Simulation summary

Formula  System  Functional  Remark  Result
bare molybdenum(110)  reaction [C7H5O2]* + MoCl5 → Cl* + [C7H5O2]MoCl4* at a full inhibitor layer of benzoic acid (bound by PhCOOH → C7H5O2* + ½ H2; 2.0 per nm²), lateral cell area: 1.54 nm²  rev-vdW-DF2//r²SCAN+rVV10  not checked against measurements  reaction energy before product desorption, relative to the separated reactants -1.55 eV
amorphous HfO2 with 6.7 OH per nm²  reaction O-H* + Hf(OiPr)4 → O-Hf(OiPr)3* + iPrOH (Hf(OiPr)4 = tetraisopropoxohafnium) at a full inhibitor layer of bis(dimethylamino)dimethylsilane (bound by SiMe2(NMe2)2 + H* → SiC4H12N* + C2H7N; 1.7 per nm²), 1.19 nm² cell  optB88-vdW//r²SCAN+rVV10  not checked against measurements; a surface atom is drawn up, over an unknown barrier; one patch of a glass that a learned potential made  reaction energy before product desorption, relative to the separated reactants -0.79 eV; ΔE_rxn (separated reactants → separated products) 0.04 eV
methylated amorphous SiO2 (a model of SiOCH), with 2.8 Si-CH3 and 1.4 OH per nm²  reaction O-H* + Ru(acac)3 → O-Ru(acac)2* + Hacac (Ru(acac)3 = tris(acetylacetonato)ruthenium) at a full inhibitor layer of (dimethylamino)trimethylsilane (bound by SiMe3(NMe2) + H* → SiC3H9* + C2H7N; 0.7 per nm²), 1.45 nm² cell, gas at 10 Pa  transition-state theory on r²SCAN+rVV10  not checked against measurements; an unconfirmed saddle; one patch of a glass that a learned potential made; the slab may have a lower form; with estimated vibrations  log10 of the reaction probability per impingement at T = 250 °C -15.9
bare TiN(100)  reaction [C2H3O2]* + Mo(CO)6 → [C2H3O2]Mo(CO)5* + CO at a full inhibitor layer of acetic acid (bound by AcOH → C2H3O2* + ½ H2; 5.6 per nm²), 1.78 nm² cell, gas at 10 Pa  transition-state theory on optB88-vdW//r²SCAN+rVV10  not checked against measurements; other bonds change too; with estimated vibrations  log10 of net reaction events per site per second at 150 °C, disregarding competing reactions -22.6; log10 of net reaction events per site per second at 250 °C, disregarding competing reactions -18.6; log10 of net reaction events per site per second at 350 °C, disregarding competing reactions -15.9